First-principles data

* Si(100)-2×1 surface saturated with H–Si–Si–OH dimers, all oriented the same way within a row, O atom (in a molecule with no bond to the surface; bonded to C; accepting an H bond from O) of intact adsorbed HCOOH, θ = 0.85 nm⁻²: r2SCAN on r2SCAN+rVV10 geometries (remark: at best metastable, as a reacted form is lower) ground-state QTAIM charge of O -1.23 e
* amorphous HfO2 between TiN(001) electrodes with 5.2 more O per nm², O atom (bonded to 1 Al at 1.76 Å and 2 Hf at 2.03 to 2.08 Å; bonded to the added Al; 4.0 Å into the amorphous HfO2 from the electrode's outer plane) at Al on Hf's site (3.1 Å into the amorphous HfO2 from the electrode's outer plane) in a stack: DFT-r2SCAN (remark: one small model of the interface; the stack has a lower, rebuilt form; includes a wider rearrangement of the stack) ground-state QTAIM charge of O -1.44 e, electron gain on the core-hole atom in bands within about 1 eV of the Fermi level 0.00